DFT results

r2SCAN+rVV10 run on Na2UTi2Te6 (C2/m, No. 12) finished: U atomic magnetic moment μ(U) = 2.31 μ_B, Ti atomic magnetic moment μ(Ti) = 0.90 μ_B
r2SCAN+U+rVV10 shifted to the HSE06 gap run on TlCoFe2Br8 (P1) finished: refractive index n for 589 nm light polarised at 36° to the c axis = 2.13, 589 nm refractive index along an indicatrix axis inclined at 45° to b = 2.16, n(589 nm) at 13° from the a axis = 2.17
DFT (r2SCAN) run on Mg3Pd (P6_3cm, No. 185) finished: reflectance (λ = 450 nm) = 70 %, reflectance (λ = 550 nm) = 70 %, reflectance (λ = 633 nm) = 74 %, reflectance (λ = 650 nm) = 74 %
r2SCAN+rVV10 run on AlI2Cl (Cm, No. 8) finished: effective mass of electrons = 0.50 m_e
DFT (r2SCAN) run on TiWCo4 (F-43m) finished: G = 97.9 GPa, Young's modulus of elasticity = 256 GPa, Poisson's ratio = 0.31, ρ = 10.5 g cm⁻³, incompressibility K = 224 GPa, elastic anisotropy index Aᵁ = 0.71
r2SCAN+rVV10 run on (ClO2)SbF6 (P2/c) finished: average Bader volume of Sb = 8.2 Å³, average Bader volume of Cl = 10.1 Å³, average Bader volume of O = 15.3 Å³, average Bader volume of F = 15.0 Å³
DFT (r2SCAN) run on VFeRh2 (I4/mmm, No. 139) finished: magnetization M = 0.00 μB/atom
DFT (r2SCAN) run on Ca7CuPt2O12 (C2) finished: B/G = 2.12, speed of longitudinal sound waves = 5.85 km/s, transverse sound velocity = 3.15 km/s, v_m = 3.51 km/s, Debye temperature θ_D = 450 K, κ_min = 1.3 W/(m K)
DFT (r2SCAN) run on Sr2Pd3CuSn4 (P-4m2, No. 115) finished: L* (CIELAB colour) = 83, redness (a*) = 0.00, CIE b* = 17, chroma (C*_ab) = 17
DFT (r2SCAN) run on PbGd2O2 (I4/mmm, No. 139) finished: magnetization M = 0.00 μB/atom
hybrid DFT (HSE06) run on ferric oxide (Ia-3, No. 206) finished: calculated smallest valence-to-conduction band separation at the same k-point = 3.09 eV; vs expt.: Fe2O3 (corundum, R-3c): smallest direct gap = 2.58 eV (photoelectrochemical spectral response)
r2SCAN+rVV10 run on Ba2ZrOSe3 (Immm) finished: E_f = -2.46 eV atom⁻¹